DFT results

1. Sn2NiGd in Pnma, #62: r²SCAN E_form -0.58 eV/atom
2. TlAg4Mg8Ga3Se16 in P-4m2: HSEsol E_form -0.94 eV/atom
3. BiPb2KSe2S2 in R-3m, #166: r²SCAN+rVV10 E_form -0.80 eV/atom
4. V8MgLi6NaB18F2 in P3m1, #156: r²SCAN E_form -0.88 eV/atom
5. AlSr3LiSb2Se2 in P2_1/c, #14: r²SCAN+rVV10 E_form -1.51 eV/atom
6. Tc2NbSi in P4_2/n, #86: GGA-PBEsol E_form -0.36 eV/atom
7. IrZr2 in I4/mcm, #140: r²SCAN E_form -0.73 eV/atom
8. SrB2C2 in I4/mcm: HSE06 E_form -0.30 eV/atom